Formula & System & Functional & Remark & Ground-state Bader charge of Al [e] & net Bader charge of the core-ionized aluminum atom, core-hole charge included [e] \\
\hline
bare α-Al$_{2}$O$_{3}$ (0001) substrate & surface Al atom (bonded to 3 O, and to O of the adsorbate; 0.3 Å above the adsorbate-free surface's top heavy atom) beside intact adsorbed acetic acid, areal coverage of 0.73 per square nanometer & r2SCAN on r2SCAN+rVV10 geometries & at best metastable, as a reacted form is lower & 2.48 & 2.99 \\